DFT results

formula; system; functional; remark; ²⁹Si a_iso [MHz]; silicon-29 dipolar hyperfine coupling constant (A∥ − A_iso)/2 [MHz]
4H-carborundum; Tc_Si, 4H polytype, charge +1, spin 1, on the quasi-cubic site of Si, about C3v symmetry, nucleus: Si with 4 C at 1.88 to 1.90 Å, 3.15 Å from the atom with the most spin, mean of 9 alike; DD-PBE0 on HSE06 geometries; the isotropic part lacks core polarization; -19.9; -2.04